| Formula | Symmetry | System | Theory | Energy of formation [eV] |
|---|---|---|---|---|
| tetragonal CaCu2Si2 | I4/mmm | neutral Cu vacancy, Cu-rich | r2SCAN | 1.45 |
| monoclinic La8Cu7O19 | C2/c | neutral O vacancy, site 8f at 0.05 0.47 0.97, O-rich | r2SCAN | 2.15 |
| orthorhombic Sr3Pt2In2 | Pbcm | neutral Sr vacancy, site 8e at 0.35 0.6 0.09, Sr-rich | r2SCAN | 2.19 |
| kesterite Ag2ZnGeS4 | - | neutral Ag vacancy, site 2c at 0 0.5 0.25, Ag-rich | r2SCAN | 1.00 |
| rhombohedral Sr4IrO6 | R-3c | neutral Sr vacancy, site 6a at 0 0 0.25, Sr-rich | r2SCAN | 4.75 |
| orthorhombic CaIrSn2 | Cmcm | neutral Ca vacancy, Ca-rich | r2SCAN | 2.70 |
| orthorhombic ZrPdGe | Pnma | neutral Ge vacancy, Ge-rich | r2SCAN | 3.24 |
| cubic Zn4P6ON12 | I-43m | neutral O vacancy, O-rich | r2SCAN | 4.86 |
| tetragonal CaZn2Si2 | I4/mmm | neutral Si vacancy, Si-rich | r2SCAN | 0.67 |
| β1-Cu3Al | - | neutral Al vacancy, Al-rich | r2SCAN | 1.23 |
| anti-Ruddlesden–Popper Ba4As2O | I4/mmm | neutral As vacancy, As-rich | r²SCAN+rVV10 | 3.56 |
| orthorhombic NbPtSi | Pnma | neutral Nb vacancy, Nb-rich | r2SCAN | 1.76 |